Computed values

isolated Re atom on substrate-free 1H-MoSe2 single layer with two side-by-side through-thickness Se divacancies, adatom at its binding site; r²SCAN+rVV10; Q_B(Re): 0.14 e; Hirshfeld moment on Re: 0.70 Bohr magnetons; total magnetization: 1 Bohr magnetons; distance of closest approach between Re and Mo atoms: 2.40 Å; distance of closest approach between Re and Se atoms: 2.57 Å
zinc blende GaN with Li on 4.17% of the cation sites and Nb on 4.17% of the cation sites, stress-free, one quasi-random Ga44Li2Nb2N48 cell; DFT (r2SCAN) (remark: not checked against measurements); cell length a: 4.517 Å
interstitial O in amorphous In-Ga-Zn oxide (In:Ga:Zn = 4:1:1), at a site where it rests at charge 0 as a peroxide ion, with O bonded to Ga at 2.00 Å, In at 2.26 Å, Zn at 2.30 Å, and O bonded to Zn at 1.99 Å, Ga at 2.03 Å, In at 2.28 Å; DD-PBE0 (remark: a learned potential made the glass; not checked against measurements, and a related check on crystals missed; one site in one model; includes a lasting rearrangement of the glass); charge-state transition level (0/2-) under the CBM: 1.37 eV; charge-state transition level (0/2-) referenced to the VBM: 1.74 eV
surface step Ru(PF3)(ads) → Ru(ads) + PF3(ads) on RuAl(110) with mixed Al/Ru termination; harmonic transition-state theory on r²SCAN+rVV10//rev-vdW-DF2 (remark: the same calculation in rev-vdW-DF2 missed its lab check on barriers; the slab's lower magnetic state isn't used); log10 of the forward rate constant in s⁻¹ at 200 °C: 10.5; log10 of the forward rate constant in s⁻¹ at 300 °C: 10.8; log10 of the forward rate constant in s⁻¹ at 400 °C: 11.0; log10(k_rev/s⁻¹) at 300 °C, per site at unit coverages: 5.3
reaction Rh(EtCp)(cod)* → Rh(cyclo[CCH2CH2CHCHCH2CH2CH])(EtCp)* + H* on Rh(211) precovered with 7.3 CO per nm², 1.78 nm² cell, cod: 1,5-cyclooctadiene; r²SCAN+rVV10//rev-vdW-DF2 (remark: the same calculation in rev-vdW-DF2 missed its lab check on clean surfaces' barriers; the slab's lower magnetic state isn't used); activation energy (E_a) relative to the adsorbed reactant state: 0.54 eV; E_a,app (from the gas-phase reactant): -2.19 eV; coverage-induced shift of the transition-state energy from its clean-surface value, both relative to the gas phase: 1.24 eV
gas-phase dissociative ionization e⁻ + Hf(OMe)4(py) → Hf(OMe)3(py) + OCH3⁺ (rearranged) + 2 e⁻, py: pyridine; r²SCAN-D4//ωB97X-D3(BJ) (remark: not checked against measurements); thermodynamic energy threshold E_thr at 0 K: 11.47 eV
Cl substituting for Si at the coincidence interface of B20 CoSi(001) with TiN(001), one solute atom per 0.77 nm², matched at 4:9 surface cells, rotated by 0°, TiN strained by -2.4% and -2.4%; DFT (r2SCAN) (remark: this method missed its lab check; an idealized interface, with no sites tried inside the TiN; r2SCAN probably overstates its magnetism; the host has moments that may be an artifact; the interface was relaxed in a higher electronic state); Rice-Wang ΔW_sep per solute, solute retained on the cleaved TiN surface (< 0 embrittling): -2.01 eV; areal change in work of separation caused by the solute (negative if embrittling), solute on the TiN fracture surface: -0.42 J/m2
cleavage of the B–O bond in the borosilicate glass model cluster B(OH)2-OSi(OH)3 by aqueous HF, 1 extra explicit H2O, 1 M etchant, associative mechanism; DLPNO-CCSD(T)/CBS//B3LYP-D4 plus ωB97M-V/SMD solvation (remark: this method missed its lab check; the change with temperature is unreliable); log10 of the reaction rate per bond in 1/s from the Eyring equation at 80 °C with 1 M etchant: 0.4
interstitial H in the SiO2/Si(111) interface region, 5.2 Å inside a-SiO2 from interface 1, H coordination number 1 (q = +1) and 1 (q = -1); HISS (remark: one site in one model; shallow levels aren't counted; its rebonding leaves an atom further out short of a bond; the defect moves or rebonds away from this site); preferred charge state for a Fermi level at the Si valence-band edge: 1 e; stable charge state at the Si CBM: -1 e
bare Co(0001) slab, Cl atom (bonded to Ta) of intact adsorbed TaCl5, adsorbate coverage of 1.19 per nm²; PBEsol ΔSCF on r²SCAN+rVV10 geometries (remark: its lab check passed, but had no case like this; a charge-transfer final state, so the main line may lie higher); Cl 2p3/2 binding energy (referenced to the Fermi level, calibrated to one measured line): 197.82 eV
rock salt AlN with Fe on 16.7% of the cation sites, stress-free, one quasi-random Al40Fe8N48 cell; r²SCAN+rVV10 (remark: an electronic state is unsure); average AIM (Bader) charge of Al: 2.54 e; average AIM (Bader) charge of Fe: 1.53 e; average AIM (Bader) charge of N: -2.37 e
a-In–Ga–Zn–O with cation ratio In:Ga:Zn = 1:4:1, Zn atom (neighbours O at 1.91, 1.96 and 2.04 Å; H at 1.72 Å; nearest metal Zn at 2.76 Å; 1.72 Å from the defect) at an O vacancy holding two H (charge 0; as two H on metals; the missing O was bonded to 1 In, 1 Ga and 2 Zn; nearest metals Zn at 1.9 Å, Zn at 2.0 Å, In at 2.2 Å, Ga at 2.3 Å and Ga at 3.6 Å); LAK on r²SCAN geometries (remark: such values missed their lab check; a learned potential made the glass; includes a lasting rearrangement of the glass); C_Q (e²qQ/h) of ⁶⁷Zn: -21.2 MHz; η (EFG): 0.80
gas-phase dissociative electron attachment e⁻ + La(NH2)(OEt)2 → La(NH2)(OEt) + OEt⁻; ωB97M-V//ωB97X-D3(BJ) (remark: not checked against measurements); thermodynamic energy threshold E_thr at 0 K: 3.16 eV
wurtzite ZnO, Sr_Zn defect, direction-averaged, at a neutral defect density of 1e20 cm^-3; HSE06 (partly with r²SCAN force constants) + T-matrix and Boltzmann transport (remark: the same calculation in r2SCAN missed its lab check); LTC at 300 K with the defect modelled solely by its mass difference ΔM: 52.1 W m⁻¹ K⁻¹; LTC at 300 K with the defect modelled solely by changes in interatomic force constants: 35.6 W m⁻¹ K⁻¹
gallium zinc oxide (amorphous, 5 Ga per 1 Zn), O atom (neighbours Ga at 1.85 Å (which has 4 O), Ga at 1.94 Å (5 O), Zn at 2.08 Å (4 O); 2.45 Å from the defect) at interstitial H (charge -1; as H on metal; nearest metals Ga at 1.6 Å, Zn at 1.9 Å, Ga at 3.0 Å, Ga at 3.2 Å and Ga at 3.2 Å); HSE06 ΔSCF on r²SCAN geometries (remark: not checked against measurements; a learned potential made the glass; usually not the lowest form at this charge; without the cell's charged background, about 0.2 eV higher per unit of positive charge); O 1s binding energy relative to the average for oxygen in the defect-free film: -0.64 eV
aqueous oxidation of the SiH-Si back bond at a corner site of an H-capped Si10 cluster modelling silicon (111), by H2O2 with HCl, 1 mol dm⁻³ preassociated etchant, 3 further water molecules treated explicitly, oxidation in one elementary step; ωB97M-V/C-PCM//B3LYP-D4 (remark: this method missed its lab check); largest free energy barrier at 25 °C measured from the reactants or any preceding minimum: 141.5 kJ mol⁻¹; log10 of the pseudo-first-order Eyring rate constant per bond in s⁻¹ at 25 °C and 1 mol/L preassociated etchant: -12.0